[r²SCAN] amorphous InGaZnO4 of low density (4.75 g/cm³), O atom (neighbours Ga at 1.81 Å (which has 4 O), Zn at 1.86 Å (3 O), Ga at 1.99 Å (3 O); 2.67 Å from the defect) at an O vacancy holding two H (charge 0; as two H on metals; the missing O was bonded to 1 Ga and 2 Zn; nearest metals Ga at 1.8 Å, Zn at 2.0 Å, Zn at 2.8 Å, In at 2.9 Å and Ga at 3.7 Å) (remark: such values missed their lab check; a learned potential made the glass): C_Q (e²qQ/h) of ¹⁷O = 5.31 MHz, electric field gradient asymmetry parameter = 0.56